Simulation summary

Crystal & System & Functional & Remark & Mixing energy relative to isostructural ZrTiSe$_{4}$ and ZrTiTe$_{4}$ sheets [meV per atom] \\
\hline
Zr$_{2}$Ti$_{2}$Te$_{5}$Se$_{3}$ & sheet & HSEsol & doubtful: it includes the strain energy of another functional's geometry & 4.619 \\